compound  space group  case  theory  remark  result  lab value
Be4Si3P2Se3  P-4m2  temperature: 300, grain: 20  r²SCAN  -  κL along the highest-κ direction at 300 K (r2SCAN, BTE) 66.11 W/mK; average lattice thermal conductivity κL at 300 K without isotope scattering (Boltzmann transport equation, r2SCAN) 70.38 W/mK; r2SCAN BTE 4ph share of heat-carrying phonon scattering at T = 300 K 5.2 %; r2SCAN BTE mean free path Λ50 at 50% thermal conductivity accumulation at 300 K 135.3 nm; r2SCAN-BTE κl ∥ a at 300 K 66.11 W/mK; b-axis lattice thermal conductivity at 300 K from the Boltzmann transport equation with r2SCAN 66.11 W/mK  -
Al2SiO5  I4_1/amd  temperature: 300  r²SCAN  -  κL along the highest-κ direction at 300 K (r2SCAN, BTE) 24.20 W/mK; average lattice thermal conductivity κL at 300 K without isotope scattering (Boltzmann transport equation, r2SCAN) 19.39 W/mK; r2SCAN BTE 4ph share of heat-carrying phonon scattering at T = 300 K 6.7 %; r2SCAN BTE mean free path Λ50 at 50% thermal conductivity accumulation at 300 K 29.9 nm; r2SCAN-BTE κl ∥ a at 300 K 24.20 W/mK; b-axis lattice thermal conductivity at 300 K from the Boltzmann transport equation with r2SCAN 24.20 W/mK  Al2SiO5 (sillimanite, Pnma): thermal conductivity = 9.092 W/(m K) (298 K)
ZrBaTeO6  P312  temperature: 300  r²SCAN  -  κL along the highest-κ direction at 300 K (r2SCAN, BTE) 4.79 W/mK; average lattice thermal conductivity κL at 300 K without isotope scattering (Boltzmann transport equation, r2SCAN) 4.16 W/mK; r2SCAN BTE 4ph share of heat-carrying phonon scattering at T = 300 K 7.4 %; r2SCAN BTE mean free path Λ50 at 50% thermal conductivity accumulation at 300 K 19.1 nm; r2SCAN-BTE κl ∥ a at 300 K 4.79 W/mK; b-axis lattice thermal conductivity at 300 K from the Boltzmann transport equation with r2SCAN 4.79 W/mK  -
AlBe3AgO5  P-3m1  temperature: 300  r²SCAN  -  κL along the highest-κ direction at 300 K (r2SCAN, BTE) 86.58 W/mK; average lattice thermal conductivity κL at 300 K without isotope scattering (Boltzmann transport equation, r2SCAN) 64.92 W/mK; r2SCAN BTE 4ph share of heat-carrying phonon scattering at T = 300 K 5.2 %; r2SCAN BTE mean free path Λ50 at 50% thermal conductivity accumulation at 300 K 40.0 nm; r2SCAN-BTE κl ∥ a at 300 K 86.58 W/mK; b-axis lattice thermal conductivity at 300 K from the Boltzmann transport equation with r2SCAN 86.58 W/mK  -
beta-cristobalite-like carbon dioxide  -  temperature: 300  r²SCAN  -  κL along the highest-κ direction at 300 K (r2SCAN, BTE) 132.69 W/mK; average lattice thermal conductivity κL at 300 K without isotope scattering (Boltzmann transport equation, r2SCAN) 128.41 W/mK; r2SCAN BTE 4ph share of heat-carrying phonon scattering at T = 300 K 1.7 %; r2SCAN BTE mean free path Λ50 at 50% thermal conductivity accumulation at 300 K 109.3 nm; r2SCAN-BTE κl ∥ a at 300 K 125.26 W/mK; b-axis lattice thermal conductivity at 300 K from the Boltzmann transport equation with r2SCAN 125.26 W/mK  -
CdAcPO  P4/nmm  temperature: 300  r²SCAN  -  κL along the highest-κ direction at 300 K (r2SCAN, BTE) 8.46 W/mK; average lattice thermal conductivity κL at 300 K without isotope scattering (Boltzmann transport equation, r2SCAN) 6.61 W/mK; r2SCAN BTE 4ph share of heat-carrying phonon scattering at T = 300 K 10.0 %; r2SCAN BTE mean free path Λ50 at 50% thermal conductivity accumulation at 300 K 27.3 nm; r2SCAN-BTE κl ∥ a at 300 K 8.46 W/mK; b-axis lattice thermal conductivity at 300 K from the Boltzmann transport equation with r2SCAN 8.46 W/mK  -
lithium niobite (LiNbO2)  -  temperature: 300, grain: 20  r²SCAN  -  κL along the highest-κ direction at 300 K (r2SCAN, BTE) 27.50 W/mK; average lattice thermal conductivity κL at 300 K without isotope scattering (Boltzmann transport equation, r2SCAN) 20.42 W/mK; r2SCAN BTE 4ph share of heat-carrying phonon scattering at T = 300 K 16.4 %; r2SCAN BTE mean free path Λ50 at 50% thermal conductivity accumulation at 300 K 21.6 nm; r2SCAN-BTE κl ∥ a at 300 K 27.50 W/mK; b-axis lattice thermal conductivity at 300 K from the Boltzmann transport equation with r2SCAN 27.50 W/mK  -
InCd6Sb4I3  I-4m2  -  r2SCAN+rVV10  -  κL along the highest-κ direction at 300 K (r2SCAN, BTE) 1.00 W/mK  -
AlLa3O6  Cmc2_1  -  r²SCAN  -  κL along the highest-κ direction at 300 K (r2SCAN, BTE) 4.10 W/mK  -
ordered Hg0.5Zn0.5Te  Pna2_1  -  r²SCAN  -  κL along the highest-κ direction at 300 K (r2SCAN, BTE) 1.02 W/mK  -
VF2 (vanadium(II) fluoride)  Pa-3  temperature: 300  r²SCAN  without scattering by spins  κL along the highest-κ direction at 300 K (r2SCAN, BTE) 14.91 W/mK; average lattice thermal conductivity κL at 300 K without isotope scattering (Boltzmann transport equation, r2SCAN) 14.91 W/mK; r2SCAN-BTE κl ∥ a at 300 K 14.91 W/mK; b-axis lattice thermal conductivity at 300 K from the Boltzmann transport equation with r2SCAN 14.91 W/mK; lattice thermal conductivity κL in the c direction at 300 K from the phonon BTE with the r2SCAN functional 14.91 W/mK  -
GaAl4As5  R3m  temperature: 300  r2SCAN+rVV10  -  κL along the highest-κ direction at 300 K (r2SCAN, BTE) 53.34 W/mK; average lattice thermal conductivity κL at 300 K without isotope scattering (Boltzmann transport equation, r2SCAN) 45.70 W/mK; r2SCAN BTE 4ph share of heat-carrying phonon scattering at T = 300 K 12.6 %; r2SCAN BTE mean free path Λ50 at 50% thermal conductivity accumulation at 300 K 204.9 nm; r2SCAN-BTE κl ∥ a at 300 K 53.34 W/mK; b-axis lattice thermal conductivity at 300 K from the Boltzmann transport equation with r2SCAN 53.34 W/mK  -
ordered Ga0.2Al0.8N  P3m1  temperature: 300, grain: 20  r²SCAN  -  κL along the highest-κ direction at 300 K (r2SCAN, BTE) 190.31 W/mK; average lattice thermal conductivity κL at 300 K without isotope scattering (Boltzmann transport equation, r2SCAN) 152.39 W/mK; r2SCAN BTE 4ph share of heat-carrying phonon scattering at T = 300 K 2.0 %; r2SCAN BTE mean free path Λ50 at 50% thermal conductivity accumulation at 300 K 187.0 nm; r2SCAN-BTE κl ∥ a at 300 K 190.31 W/mK; b-axis lattice thermal conductivity at 300 K from the Boltzmann transport equation with r2SCAN 190.31 W/mK  -
arsenopyrite-type RuAsS  -  temperature: 300  r2SCAN+rVV10  -  κL along the highest-κ direction at 300 K (r2SCAN, BTE) 38.52 W/mK; average lattice thermal conductivity κL at 300 K without isotope scattering (Boltzmann transport equation, r2SCAN) 36.86 W/mK; r2SCAN BTE 4ph share of heat-carrying phonon scattering at T = 300 K 1.6 %; r2SCAN BTE mean free path Λ50 at 50% thermal conductivity accumulation at 300 K 125.8 nm; r2SCAN-BTE κl ∥ a at 300 K 35.22 W/mK; b-axis lattice thermal conductivity at 300 K from the Boltzmann transport equation with r2SCAN 32.14 W/mK  -
LiNa2K5Si8  P2_12_12_1  -  r²SCAN  -  κL along the highest-κ direction at 300 K (r2SCAN, BTE) 0.54 W/mK  -
AuCuSiTe3  P2_1  temperature: 300  r²SCAN  -  κL along the highest-κ direction at 300 K (r2SCAN, BTE) 0.57 W/mK; average lattice thermal conductivity κL at 300 K without isotope scattering (Boltzmann transport equation, r2SCAN) 0.52 W/mK; r2SCAN BTE 4ph share of heat-carrying phonon scattering at T = 300 K 25.7 %; r2SCAN BTE mean free path Λ50 at 50% thermal conductivity accumulation at 300 K 42.0 nm; r2SCAN-BTE κl ∥ a at 300 K 0.46 W/mK; b-axis lattice thermal conductivity at 300 K from the Boltzmann transport equation with r2SCAN 0.57 W/mK  -